- Tl2NiMnO6 (P21/c): r²SCAN+U ρ 9.34 g cm⁻³, energy above the lowest-energy combination of other phases 25 meV per atom
- tetragonal VBO₄ (I4̄): r²SCAN+U ρ 2.50 g cm⁻³, energy above the lowest-energy combination of other phases 17 meV per atom
- monoclinic Ca₃Ge₂Cl₁₂ (C2/m): r²SCAN+rVV10 ρ 2.31 g cm⁻³, energy above the lowest-energy combination of other phases 28 meV per atom, cohesive energy 3.76 eV/atom
- orthorhombic PdPt₂Be₆ (C222): r²SCAN ρ 9.76 g cm⁻³, energy above the lowest-energy combination of other phases 34 meV per atom, cohesive energy 4.81 eV/atom, N(EF) 0.19 per eV per atom
- cubic CdIr₂O₄ (Fd3̄m): r²SCAN ρ 10.56 g cm⁻³, energy above the lowest-energy combination of other phases 178 meV per atom, cohesive energy 4.60 eV/atom
- Gd2S3-type Y₂O₃ (Pnma): r²SCAN ρ 5.86 g cm⁻³, energy above the lowest-energy combination of other phases 101 meV per atom, cohesive energy 7.12 eV/atom; vs experiment: Y2O3 (Ia-3): cohesive energy 7.257 eV per atom (heats of formation); Y2O3 (cubic, Ia-3): density 5.03 g/cm³ (theoretical density)
- tetragonal Hg₂GeSe₄ (I4̄): r²SCAN+rVV10 ρ 7.09 g cm⁻³, energy above the lowest-energy combination of other phases -15 meV per atom, cohesive energy 2.61 eV/atom; vs experiment: density 7.2 g/cm³ (tetragonal, low-temperature modification, calculated from X-ray cell)
- V6SiAs (Pm-3): r²SCAN ρ 6.57 g cm⁻³, energy above the lowest-energy combination of other phases -6 meV per atom, cohesive energy 4.95 eV/atom, N(EF) 1.11 per eV per atom
- trigonal Ta₉IrSb₂ (P3̄c1): r²SCAN+rVV10 ρ 16.08 g cm⁻³, energy above the lowest-energy combination of other phases 64 meV per atom, cohesive energy 7.59 eV/atom, N(EF) 0.60 per eV per atom
- orthorhombic B₂O₃ (Pbcn): r²SCAN ρ 3.09 g cm⁻³, energy above the lowest-energy combination of other phases 23 meV per atom, cohesive energy 6.70 eV/atom; vs experiment: B2O3 (amorphous, vitreous): density 1.8766 g/cm³ (273 K); B2O3 (phase not stated): cohesive energy 3145.7 kJ/mol, or 6.5206 eV per atom (298 K, enthalpy of atomisation at 298.15 K)
- hexagonal Sr₃AuSi₅ (P6̄2m): r²SCAN ρ 4.78 g cm⁻³, energy above the lowest-energy combination of other phases 25 meV per atom, cohesive energy 4.15 eV/atom, N(EF) 0.30 per eV per atom
- tetragonal BeB₂S₄ (I4̄): r²SCAN ρ 2.66 g cm⁻³, cohesive energy 4.67 eV/atom
- trigonal Mg₃Nb₆O₁₁ (P3̄m1): r²SCAN ρ 5.66 g cm⁻³, energy above the lowest-energy combination of other phases -18 meV per atom, cohesive energy 6.43 eV/atom
- HgCdGeS4 (I-4): r²SCAN+rVV10 ρ 5.24 g cm⁻³, energy above the lowest-energy combination of other phases 7 meV per atom, cohesive energy 3.10 eV/atom
- monoclinic GdBiTi₂O₇ (P2₁): r²SCAN+U ρ 7.08 g cm⁻³, energy above the lowest-energy combination of other phases 13 meV per atom
- triclinic K₅CuO₄ (P1̄): r²SCAN+U ρ 2.68 g cm⁻³, energy above the lowest-energy combination of other phases 42 meV per atom